We ran rev-vdW-DF2 on solid C8H22Cl2N2Si3 (SMILES C[Si](C)(C)N1CCN([Si](C)(C)C)[Si]1(Cl)Cl) (molecular crystal, space group Pbcn, 4 formula units per primitive cell) and found that its Si-Cl bond length (avg.) is 2.082 angstrom, its Si-N bond length (avg.) is 1.730 angstrom, its Si-C bond length (avg.) is 1.877 angstrom, its closest intermolecular Cl···H contact is 2.88 angstrom, its closest intermolecular Si···H contact is 3.26 angstrom and its shortest intermolecular H···H distance is 2.28 angstrom.